Crystal  System  Method  Remark  Result
fluorinated (-111) facet of m-HfO₂ carrying 18.3 F per nm²  one impact of a neutral 50 eV Ne atom, normally incident, aimed 1.14 Å from F at height 1.0 Å and 1.30 Å from Hf at depth 0.5 Å, substrate temperature 0 K, depths relative to the highest substrate atom, negative above it  r2SCAN molecular dynamics  one trajectory, not a mean  ΔE_pot at 0.6 fs 0.00 eV; ΔE_pot at 3.6 fs 0.16 eV; ΔE_pot at 6.6 fs 2.01 eV; ΔE_pot at 9.7 fs 8.19 eV; ΔE_pot at 13.1 fs 5.74 eV; ΔE_pot at 16.5 fs 9.06 eV
initially bare Cu(110), then modified (added S: 2.8 per nm²)  recoil ejection of S from the surface, kick along the outward normal to the S atom, which has 5 S-Cu bonds to the surface and is outermost, 0.72 nm² cell at 0 K, one trajectory after a recoil of 5.594 eV  r2SCAN molecular dynamics  -  ΔE_pot at 9.22 fs 0.68 eV; ΔE_pot at 19.88 fs 2.14 eV; ΔE_pot at 33.39 fs 3.62 eV; ΔE_pot at 48.54 fs 4.31 eV; ΔE_pot at 72.48 fs 4.86 eV; ΔE_pot at 106.46 fs 5.10 eV
hydroxylated α-Al2O3(1-102), with 4.1 terminal OH and 4.1 bridging OH per nm²  recoil ejection of Al(OH) from the surface, Al(OH) with 5 Al-O bonds to the surface given 20.88 eV of translational energy straight out along the normal, its Al starting 2.26 Å under the highest atom, single run in a 1.22 nm² cell at 0 K  r2SCAN molecular dynamics  -  ΔE_pot at 53.32 fs 12.96 eV; ΔE_pot at 65.32 fs 13.36 eV; ΔE_pot at 80.32 fs 14.05 eV; ΔE_pot at 95.32 fs 13.85 eV